First-principles data

Formula  Space group  Case  Method  Remark  Result  experiment
rhombohedral Ag2AlMgSc4  R-3m, #166  +1.5% uniaxial strain along [11-20]  DFT-r2SCAN  -  atomic volume 20.8 Å³ per atom  -
Cd2Zn4S5Te  P3  -4.5% biaxial strain in the (0001) plane  evGW0@r²SCAN  -  calculated Eg (direct) 2.817 eV  -
tetragonal dihafnium silicide  I4/mcm, #140  -  DFT-PBEsol  -  formation enthalpy -0.80 eV/atom  formation enthalpy = -190 kJ/mol (298 K)
tetragonal AgAu2Sn  P4/mmm, #123  -  TM  -  atomic volume 18.7 Å³ per atom  -
hexagonal AuC2GeMo4  P-6m2, #187  -1.6% uniaxial strain along [11-20]  DFT-PBEsol  -  density of states within about 0.2 eV of the Fermi energy 0.588 states/eV per atom; strain energy Es 2.759 meV/atom; axial stress under uniaxial loading (tensile positive) -4.080 GPa  -
monoclinic ReSSe5W2  Cm, #8  +1.5% biaxial strain in the (001) plane  rev-vdW-DF2  -  density of states within about 0.2 eV of the Fermi energy 0.459 states/eV per atom; strain energy Es 4.858 meV/atom; mean biaxial stress (tension positive) 2.409 GPa  -
Cs2AuRhF6  Fm-3m  on the lattice of Cs2AgRhF6  DD-r²SCANH  -  onset energy of strong light absorption (abs. coeff. 10/μm) 4.481 eV; spectral reflectance at 589 nm 8.703 %; optical constant n at 589 nm 1.837; k (589 nm) 0.000; optical constant n at 193 nm 0.982; k (193 nm) 0.538  -
trigonal AsGa2In2P3  P3m1, #156  -  DFT-HSE06  -  calculated Eg (direct) 0.988 eV  -
orthorhombic Ag2F5In  Cmcm, #63  -0.5% biaxial strain in the (010) plane  DFT-HSE06  -  calculated Eg (direct) 3.058 eV  -
InHfTi2N4  P2/m  -  DFT-r2SCAN  -  atomic volume 10.9 Å³ per atom  -
rhombohedral N2RuTaZr  R3m, #160  -  DFT-r2SCAN  -  atomic volume 12.4 Å³ per atom  -
TlYbF3  Pm-3m  -  DFT-PBEsol  doubtful: two programs disagree under PBEsol  formation enthalpy -3.25 eV/atom  -